Compound  Symmetry  Theory  Result
Ca2 P1 Pd3  R-3m, #166  r²SCAN  plasma energy 4.68 eV; root-mean-square Fermi velocity 5.90 ×10⁵ m/s; resistivity–mean free path product (ρλ) 14.5 ×10⁻¹⁶ Ω m²; minimum plasma frequency 3.99 eV; ωp,max 5.83 eV; resistivity–mean free path product along the best axis 10.5 ×10⁻¹⁶ Ω m²
thortveitite-type indium germanate  -  r²SCAN  In-site Vzz 6.06 ×10²¹ V/m²; indium electric field gradient (EFG) asymmetry parameter 0.70; In NQCC (absolute value) 113 MHz; highest In NQR frequency 18.1 MHz; Ge-site Vzz 5.43 ×10²¹ V/m²; germanium electric field gradient (EFG) asymmetry parameter 0.26
Al2 O12 Se4 Zn1  Pc, #7  r²SCAN  ΔE_hull 2 meV atom⁻¹; cohesive energy (E_coh) 4.34 eV per atom; mass density 4.22 g/cm³
Cu2MgTiS4  I-42m  r²SCAN  mean Bader effective charge QB of Cu 0.57 e; mean Bader effective charge QB of Mg 1.68 e; mean Bader effective charge QB of Ti 1.78 e; mean Bader effective charge QB of S -1.15 e
SrMgSn2Se4  P2/m  HSE06  calculated electronic band gap 0.80 eV
Br8 Ca1 Rb3 Tl3  R-3m, #166  r²SCAN+rVV10  calculated SOC-corrected minimum direct gap 3.83 eV
Sc2ZrIn3  P4/mmm  r²SCAN  elastic stiffness constant C11 126 GPa; elastic stiffness constant C12 54.0 GPa; elastic stiffness constant C13 62.1 GPa; elastic stiffness constant C33 123 GPa; elastic stiffness constant C44 67.6 GPa; elastic stiffness constant C66 44.0 GPa
Bi2 Br1 Eu1 O4  P4/mmm, #123  r²SCAN  elastic stiffness constant C11 165 GPa; elastic stiffness constant C12 85.0 GPa; elastic stiffness constant C13 31.7 GPa; elastic stiffness constant C33 81.1 GPa; elastic stiffness constant C44 24.8 GPa; elastic stiffness constant C66 79.1 GPa